First-principles data

[optB88-vdW] (001)-oriented orthorhombic In₃Ir surface in Cmcm, orthorhombic, 8.7 Å film: electronic DOS in a window of about ±0.2 eV centered on the Fermi energy = 0.491 states/eV per atom
[GGA-PBEsol] Sc2Hf3N4 in P-3m1, (10-11) surface, 5.4 Å film: electronic DOS in a window of about ±0.2 eV centered on the Fermi energy = 0.438 states/eV per atom
[PBEsol+SOC] tetragonal CoYSb₂ in P4/nmm, tetragonal: electronic DOS in a window of about ±0.2 eV centered on the Fermi energy = 0.569 states/eV per atom, largest atomic spin magnetic moment = 0.839 μ_B, maximum absolute local orbital moment = 0.045 μ_B
[HSE06 hybrid DFT] hexagonal Hf₂As in P-62m, hexagonal: electronic DOS in a window of about ±0.2 eV centered on the Fermi energy = 0.556 states/eV per atom
[r2SCAN+rVV10] tetragonal Ni₃Pt₂ in I4/mmm, tetragonal: electronic DOS in a window of about ±0.2 eV centered on the Fermi energy = 1.149 states/eV per atom, degree of spin polarisation around EF = -69.25 %, largest atomic spin magnetic moment = 0.872 μ_B
[DFT-LDA] PtZnIn, (110) film, about 11 Å thick, with Al for the outermost In: electronic DOS in a window of about ±0.2 eV centered on the Fermi energy = 0.447 states/eV per atom
[OFR2] TiCoNiZn in F-43m, (110) surface, 10.2 Å film: electronic DOS in a window of about ±0.2 eV centered on the Fermi energy = 0.695 states/eV per atom
[HSE06 hybrid DFT] ZnCoFe, (110)-oriented film, about 10 Å thick, with Rh for the outermost Co: electronic DOS in a window of about ±0.2 eV centered on the Fermi energy = 0.168 states/eV per atom, degree of spin polarisation around EF = 28.73 %, largest atomic spin magnetic moment = 3.290 μ_B
[HSE06 hybrid DFT] (100)-oriented tetragonal ordered Sr₀.₅Ca₀.₅NbO₃ surface in I-42m, tetragonal, 8.4 Å film: electronic DOS in a window of about ±0.2 eV centered on the Fermi energy = 0.315 states/eV per atom
[GGA-PBEsol] rhombohedral Sn₄Rh₃ in R-3m, rhombohedral: electronic DOS in a window of about ±0.2 eV centered on the Fermi energy = 0.438 states/eV per atom
[GGA-PBEsol] SrIn2Bi, (100) film, about 10 Å thick (on the ordered crystal's own axes), with Al for the outermost In: electronic DOS in a window of about ±0.2 eV centered on the Fermi energy = 0.523 states/eV per atom
[AM05] (11-20)-oriented rhombohedral NbTiC surface in R3m, rhombohedral, 7.7 Å film: electronic DOS in a window of about ±0.2 eV centered on the Fermi energy = 0.904 states/eV per atom
[HSE06 hybrid DFT] Hf2O in Pnnm: electronic DOS in a window of about ±0.2 eV centered on the Fermi energy = 0.206 states/eV per atom
[r2SCAN meta-GGA] (100)-oriented monoclinic Cr₂Zr₃N₅ surface in C2/m, monoclinic, 17.5 Å film: electronic DOS in a window of about ±0.2 eV centered on the Fermi energy = 0.224 states/eV per atom, degree of spin polarisation around EF = -19.51 %, largest atomic spin magnetic moment = 3.121 μ_B
[MS1] rhombohedral Sn₂Te₃ in R-3m, rhombohedral, 2D form, 1 layer (remark: doubtful): electronic DOS in a window of about ±0.2 eV centered on the Fermi energy = 0.491 states/eV per atom
[HSE06 hybrid DFT] (10-10)-oriented trigonal Sn₂AuRh surface in P-3m1, trigonal, 10.8 Å film: electronic DOS in a window of about ±0.2 eV centered on the Fermi energy = 0.388 states/eV per atom
[r2SCAN meta-GGA] Ga₂PtLa, (001)-oriented film, about 9 Å thick (on the ordered crystal's own axes), with Sn for the outermost Ga: electronic DOS in a window of about ±0.2 eV centered on the Fermi energy = 0.713 states/eV per atom
[MS-PBEl] tetragonal InZnZr₂ in P4/mmm, tetragonal: electronic DOS in a window of about ±0.2 eV centered on the Fermi energy = 0.892 states/eV per atom, average Fermi velocity = 2.792 10⁵ m/s
[HSE06 hybrid DFT] Pd4Au3Sn in I4/mmm: electronic DOS in a window of about ±0.2 eV centered on the Fermi energy = 0.298 states/eV per atom
[DFT-LDA] (10-10)-oriented rhombohedral In₄Rh₂IrBa surface in R-3m, rhombohedral, 6.5 Å film: electronic DOS in a window of about ±0.2 eV centered on the Fermi energy = 0.716 states/eV per atom
[vdW-DF3-opt2] Pd3Au3Cu2 in Immm, (100) surface, 5.9 Å film: electronic DOS in a window of about ±0.2 eV centered on the Fermi energy = 0.636 states/eV per atom
[GGA-PBEsol] Ni8InSn2 in Immm, (001) surface, 10.9 Å film: electronic DOS in a window of about ±0.2 eV centered on the Fermi energy = 1.012 states/eV per atom
[DFT-LDA] tetragonal Sc₅GeS₄ in I4/m, tetragonal: electronic DOS in a window of about ±0.2 eV centered on the Fermi energy = 0.452 states/eV per atom
[DFT-LDA] tetragonal NpAsTe in P4/nmm, tetragonal: electronic DOS in a window of about ±0.2 eV centered on the Fermi energy = 2.971 states/eV per atom, degree of spin polarisation around EF = 93.07 %, largest atomic spin magnetic moment = 3.379 μ_B